Mn diffusion along the Σ7 (21-30)[0001] symmetric tilt grain boundary in hcp Ru by RPBE (remark: the same calculation in r2SCAN missed its lab check; may depend on the cell's width) -> activation energy in the easiest direction minus the bulk's -2.54 eV, activation energy in the easiest direction minus the bulk's, plus the segregation energy -2.98 eV
Cl diffusion along the Σ9 (221)[1-10] symmetric tilt grain boundary in fcc Cu by PBEsol (remark: the same calculation in r2SCAN missed its lab check; may depend on the cell's width) -> activation energy in the easiest direction minus the bulk's -0.96 eV, activation energy in the easiest direction minus the bulk's, plus the segregation energy -1.66 eV